Computed values

Within DFT-r2SCAN, an O atom (bonded to 4 In; 2.32 Å from the defect) at an O vacancy holding two H (charge +2; as one H on metal and a hydroxyl; the missing O was bonded to 3 In and 1 Zn; nearest metals Zn at 1.8 Å, In at 2.1 Å, In at 2.4 Å, In at 2.4 Å and Ga at 3.8 Å) in amorphous 2:1:1 indium-gallium-zinc oxide (remark: such values missed their lab check; a learned potential made the glass) is found to have a nuclear quadrupole coupling constant C_Q of ¹⁷O of 3.85 MHz and a ηQ of 0.60.

the reaction cyclo[CH(SiH2)CHCHCHCH]* → cyclo[CH(SiH)CHCHCHCH]* + H* on Si-terminated TiSi(210) (axes b < c < a) was studied in r2SCAN+rVV10//rev-vdW-DF2 (remark: not checked against measurements), where its reaction energy for separately adsorbed reactants and products equals 0.12 eV.

vacancy-compensated Sr-doped Pca2₁ HfO2, Sr on 6.25% of cation sites and vacancies on 3.12% of O sites ((001)-oriented film at +2% biaxial strain, single Hf30Sr2O62 special quasirandom structure) was studied in r2SCAN+rVV10, where its density (ρ) equals 9.786 g/cm3 and its effective polar phonon frequency ω_eff equals 275 cm⁻¹.

The reaction B2H6(g) → BH3* + BH3(g) (dissociative adsorption) at two bonded surface atoms (bare Ge and bare Ge) on otherwise H-terminated Ge(110) (1.36 nm² supercell) was studied in RPBE//r2SCAN+rVV10 (remark: r2SCAN+rVV10 missed its lab check on barriers; the products lie above the transition state; the saddle covers only part of the step), where its activation energy with respect to the adsorbed reactant equals 0.47 eV, its apparent activation energy (TS relative to the separated reactants) equals 0.66 eV and its overall reaction barrier, maximum energy rise from any state to a subsequent state, including product desorption equals 1.25 eV.

Within optB88-vdW//rev-vdW-DF2, SiH2OH(a) → SiH2(a) + OH(a) at the Si-terminated Mo3Si(110) surface (remark: the same calculation in rev-vdW-DF2 missed its lab check) is found to have an activation barrier relative to the adsorbed reactant of 0.20 eV.

the aqueous equilibrium [PtCl(H2O)3]⁺ + Cl⁻ ⇌ [PtCl2(H2O)2] + H2O was studied in r2SCAN-D4/SMD//B3LYP-D4 with 12 explicit outer waters (remark: the same calculation in ωB97M-V/SMD missed its lab check; the method's mean absolute error on like measurements is 1.9 log units), where its log K for binding at 25 °C equals 3.5.

Cu(Zn) in zinc-blende ZnTe was studied in DFT-HSE06 (remark: a further charge may be stable; this method missed its lab check), where its most positive stable charge state equals 0.00 e and its lower end of the stable charge-state range equals -1 e.

Within LAK ΔSCF on r2SCAN geometries, an In atom (with a share of the trapped electrons; neighbours O at 2.15, 2.17, 2.19 and 2.30 Å; nearest metal In at 2.91 Å; 2.95 Å from the defect) at interstitial H (charge -1; as a hydroxyl; nearest metals Zn at 2.5 Å, Ga at 2.5 Å, In at 2.8 Å, Zn at 2.8 Å and In at 3.0 Å) in amorphous 2:2:1 indium-gallium-zinc oxide (remark: not checked against measurements; a learned potential made the glass; metals trap two of the electrons, and in HSE06 such forms are almost never as stable as charge +1; without the cell's charged background, about 0.2 eV higher per unit of positive charge) is found to have an indium 3d core-level binding energy minus its mean value in the film without defects of -0.21 eV.

Within rev-vdW-DF2, the band of the bend of NH bonded to C and Hf (mixed with the bend of CH bonded to two C; C-C stretch of CH bonded to two C; the higher in wavenumber of 2 such; one mode per cell) at the reacting site after the step OH* + aniline → NHPh* + H2O on hydroxylated monoclinic HfO2(-111) with terminal and bridging OH densities of 2.3 and 2.3 nm⁻² respectively (1.3 nm² surface cell) (remark: not checked against measurements; the product may have lower forms) is found to have a surface-normal component of the infrared intensity per cell of 21 km/mol.

Within LAK on r2SCAN geometries, an In atom (bonded to 5 O; to 6 O without the defect; 2.29 Å from the defect) at an O vacancy (charge +2; the missing O was bonded to 1 In and 2 Ga; nearest metals Ga at 1.8 Å, In at 2.3 Å, Ga at 2.7 Å, Ga at 2.8 Å and In at 3.2 Å) in a-In-Ga-O (cation ratio In:Ga = 1:1) (remark: such values missed their lab check, which had only other elements; a learned potential made the glass; includes a lasting rearrangement of the glass) is found to have an indium-115 quadrupolar coupling C_Q of 366 MHz.

The reaction F* + HfCl4 → Cl* + HfFCl3 on amorphous Si3N4 with 4.3 F and 4.3 NH per nm² (1.16 nm² cell) was studied in HSE06-D3(BJ)//r2SCAN+rVV10 (remark: not checked against measurements; its edge-sharing tetrahedra may be unusually reactive; one patch of a glass that a learned potential made; the slab has a lower form), where its energy of the adsorbed products relative to the separated reactants equals -0.80 eV, its ΔE_rxn (separated reactants → separated products) equals 0.29 eV and its energy cost of desorbing the volatile by-product equals 1.09 eV.

Within harmonic transition-state theory on r2SCAN+rVV10//rev-vdW-DF2, the reaction CH2N* → HCN* + H* on Rh(111) (remark: the same calculation in rev-vdW-DF2 missed its lab check on barriers; the slab's lower magnetic state isn't used) is found to have a lg(k_fwd/s⁻¹) at 200 °C of 5.7, a lg(k_fwd/s⁻¹) at 300 °C of 7.1, a lg(k_fwd/s⁻¹) at 400 °C of 8.0 and a log10 of the reverse rate constant in s⁻¹ at 300 °C, per site at unit coverages of 6.2.